According to DFT-r2SCAN, Mo5Si3 in I4/mcm (W5Si3-type structure, in shear on (110) along [001], other stresses relaxed) has a volumetric strain at a shear strain of 1.4% of 0.0 %, a volumetric strain at a shear strain of 3.5% of 0.1 %, a volumetric strain at a shear strain of 7% of 0.2 %, a volumetric strain at a shear strain of 10.5% of 0.5 %, a volumetric strain at a shear strain of 14% of 0.8 % and a volumetric strain at a shear strain of 17.5% of 1.3 %.
At the DFT-r2SCAN level, molybdenum phosphide in P-6m2, no. 187 (WC-type crystal, [0001] tensile test, cell otherwise free to relax) shows a relative change in volume ΔV/V0 under 1% tensile strain of 0.4 %, a relative change in volume ΔV/V0 under 2.5% tensile strain of 1.0 %, a relative change in volume ΔV/V0 under 5% tensile strain of 2.1 %, a relative change in volume ΔV/V0 under 7.5% tensile strain of 3.0 %, a relative change in volume ΔV/V0 under 10% tensile strain of 3.6 % and a relative change in volume ΔV/V0 under 12.5% tensile strain of 3.7 %.